r2SCAN gives YIn2Cu3O6 (C2/m) a mean distance from Y to its 6 nearest neighbours of 2.278 Å and a mean distance from In to its 6 nearest neighbours of 2.190 Å.

rVV10 gives Sc3AsS2Se4 (Cm) (+0.75% uniaxial strain along [010]) a volume of 23.5 Å³ per atom.

PBEsol predicts that ScHf3C2S2 (P3m1) has a lowest optical phonon at the zone centre (negative if imaginary) of 80.82 cm⁻¹, a resistivity from phonons at 300 K (in the basal plane) of 21.08 μΩ cm, a resistivity from phonons at 300 K (along c) of 67.46 μΩ cm, an electron-phonon coupling constant λ of 0.307 and an electrons' mean free path at 300 K of 7.552 nm.

SevenNet-0 (machine-learned potential) predicts that ordered Si0.5Ge1.5N2O (P1) has a shear modulus (Hill average) of 59.98 GPa, a Young's modulus (Hill average) of 145.2 GPa, a highest zone-centre vibration of the computed cell of 925.0 cm⁻¹, an energy of mixing from Si2N2O and Ge2N2O in the Cmc21 structure of 2.006 meV/atom, a Poisson's ratio (Hill average) of 0.211 and a longitudinal speed of sound in a polycrystal of 6.361 km/s.

r2SCAN+SOC predicts that Y2In2Se (R-3m) has a density of states within about 0.2 eV of the Fermi level of 0.225 states/eV per atom.

r2SCAN predicts that ordered Ba0.5Ca0.5Y2O4 (F-43m) has a static permittivity of 13.6.

r2SCAN predicts that NbPt3 (P63/mmc) has a resistivity from phonons at 300 K (in the basal plane) of 36.98 μΩ cm, a resistivity from phonons at 300 K (along c) of 52.74 μΩ cm, an electron-phonon coupling constant λ of 0.459 and an electrons' mean free path at 300 K of 7.420 nm.

PBEsol gives zinc-blende gallium arsenide (F-43m) (sheared by +1.5% between the [110] and [001] axes) a lowest optical phonon at the zone centre (negative if imaginary) of 261.7 cm⁻¹.

PET-OMAD-S (machine-learned potential) gives SrHN (I4mm) an energy of formation of -0.76 eV per atom.

r2SCAN predicts that Au2Mg3 (R-3m) (on the lattice of Au2Ag3) has a lowest optical phonon at the zone centre (negative if imaginary) of 27.21 cm⁻¹.

PBEsol predicts that Cs6H4IBr (C2/m) has a calculated band gap of 2.56 eV.

PBEsol predicts that RhCu2Al4 (Cmmm) (remark: without LO-TO splitting) has a top optical phonon of 376 cm⁻¹.